At the r2SCAN meta-GGA level, an O atom (bonded to 1 In and 2 Ga; 2.63 Å from the defect) at an O vacancy holding one H (charge +1; as H on metal; the missing O was bonded to 2 In and 2 Ga; nearest metals Ga at 1.9 Å, In at 2.2 Å, Ga at 2.6 Å, In at 2.8 Å and In at 3.5 Å) in amorphous InGaZnO4 (cooled at 270 K/ps) (remark: such values missed their lab check; a learned potential made the glass) shows a C_Q(¹⁷O) of 4.73 MHz and a η (EFG) of 0.40.